Simulation summary

Task: estimate the DFT (PBEsol) result for Föppl-structure LiO (applied [0001]–[11-20] shear of +1.5%).
Answer: energy relative to the unstrained cell 0.211 meV/atom and shear stress 0.563 GPa

Task: estimate the DFT (r2SCAN) result for InAl2NAs2 (space group P3m1, No. 156) (under biaxial strain of -1.5% in the (0001) plane).
Answer: energy relative to the unstrained cell 5.569 meV/atom and mean in-plane stress, positive in tension -2.951 GPa

Q: What does PBEsol+SOC give for Y2Ge2O7 (space group C2/m, No. 12) (under biaxial strain of +1% in the (001) plane)?
A: The energy relative to the unstrained cell is 1.500 meV/atom and the mean in-plane stress, positive in tension is 1.702 GPa.

Task: estimate the DFT (r2SCAN) result for WMoPt4 (space group P4/mmm, No. 123) (under uniaxial strain of +1.6% in the [001] direction) (remark: doubtful).
Answer: energy relative to the unstrained cell 3.570 meV/atom

Task: estimate the mBEEF result for ZnCN2 (space group R-3m, No. 166) (under biaxial strain of -1.6% in the (11-20) plane).
Answer: energy relative to the unstrained cell 3.536 meV/atom and mean in-plane stress, positive in tension -4.083 GPa

Task: estimate the r²SCAN+SOC result for Li2AlIrO4 (space group P2/m, No. 10) (under biaxial strain of -1% in the (100) plane).
Answer: energy relative to the unstrained cell 2.368 meV/atom and mean in-plane stress, positive in tension -4.306 GPa

Q: What does DFT (LDA) give for alpha-Ge3N4 (under biaxial strain of +3.6% in the (11-20) plane)?
A: The energy relative to the unstrained cell is 33.74 meV/atom and the mean in-plane stress, positive in tension is 12.15 GPa.

Task: estimate the PET-OMat-S (machine-learned potential) result for Sr4SiGeO8 (space group F222, No. 22) (applied [100]–[001] shear of +0.75%).
Answer: energy relative to the unstrained cell 0.081 meV/atom and shear stress 0.228 GPa

Q: What does vdW-DF-cx give for K3P (space group P63/mmc, No. 194) (under biaxial strain of +3.6% in the (0001) plane)?
A: The energy relative to the unstrained cell is 10.51 meV/atom and the mean in-plane stress, positive in tension is 1.252 GPa.

Q: What does PET-MAD-S 1.6+D3(BJ) (machine-learned potential) give for Li3PTeSe3 (space group Cm, No. 8) (biaxially strained by +1.5% in the (100) plane, cell otherwise fixed)?
A: The energy relative to the unstrained cell is 2.200 meV/atom and the mean in-plane stress, positive in tension is 0.969 GPa.

Task: estimate the DFT (r2SCAN) result for AgCuTl2S4 (space group I-42m, No. 121) (under biaxial strain of +2.4% in the (001) plane).
Answer: energy relative to the unstrained cell 3.805 meV/atom and mean in-plane stress, positive in tension 1.043 GPa

Task: estimate the MACE-MPA-0 (machine-learned potential) result for thortveitite-type Sc2Ge2O7 (space group C2/m, No. 12) (under biaxial strain of +3% in the (100) plane).
Answer: energy relative to the unstrained cell 13.39 meV/atom and mean in-plane stress, positive in tension 5.406 GPa